DFT results

| compound | case | method | remark | log10 of the uptake rate on hydroxylated Si over that on SiO2 (150 °C) | log10 of the uptake rate on hydroxylated Si over that on SiO2 (250 °C) | log10 of the uptake rate on hydroxylated Si over that on SiO2 (350 °C) |
|---|---|---|---|---|---|---|
| Si(100)-(2×1) in which every dimer bears one OH and one H, with the OH lined up on the same side of the row, compared with amorphous SiO2 at 4.1 OH per nm² | initial uptake of (cyclopentadienyl)tris(dimethylamido)hafnium with no inhibitor, precursor at 10 Pa | transition-state theory on ωB97M-V//r²SCAN+rVV10 (no better than guessing on published processes) | r2SCAN+rVV10 missed its lab check on sticking probabilities; first steps on ideal surfaces, not a film's selectivity; one patch of a glass that a learned potential made; the slab has a lower form; this approach missed its lab check on selectivity | 0.0 | 0.0 | -0.2 |